Simulation summary

formula, symmetry, system, theory, minimum Si–Si distance at maximum stress among atoms that are neighbors in the unstrained crystal [Å], longest Si–Si bond length at peak stress (bonds as defined in the unstrained crystal) [Å], smallest silicon–indium separation at maximum stress between atoms that were neighbours at zero strain [Å], longest Si-In distance at maximum stress among pairs that are neighbours in the undeformed lattice [Å]
Si, Fd-3m, "ordered alloy with In on 1 of 16 Si sites, neutral Si15In cell of symmetry F-43m, in tension along [111], other stresses relaxed", DFT (r2SCAN), 2.35, 2.89, 2.64, 2.69